Q: What does r²SCAN+rVV10 give for a single Mo adatom on one pseudomorphic layer of Zn grown on Cu(111) (remark: this method missed its lab check on metal adatoms; functionals disagree on its spin; the added element's arrangement is assumed)?
A: The E_ads (vs. isolated atom, negative = bound) is -2.153 eV.

Q: What does RPBE give for a single W adatom on a 3% biaxially compressed W(110) surface (remark: the same calculation in r2SCAN+rVV10 missed its lab check on metal adatoms)?
A: The E_ads (vs. isolated atom, negative = bound) is -6.309 eV.

Q: What does PBEsol give for a single Mo adatom on the Ru(0001) surface alloy with 25 at.% In in the outermost layer (remark: the same calculation in r2SCAN+rVV10 missed its lab check on metal adatoms; the added element's arrangement is assumed)?
A: The E_ads (vs. isolated atom, negative = bound) is -6.024 eV.

Q: What does r²SCAN+rVV10 give for a single Ir adatom on Ir(111) with 1/4 ML of adsorbed Cl (remark: this method missed its lab check on metal adatoms; the adatom is metastable, as it's lower once it enters or rearranges the surface; the slab's magnetism may be an artefact; the added element's arrangement is assumed)?
A: The E_ads (vs. isolated atom, negative = bound) is -6.200 eV.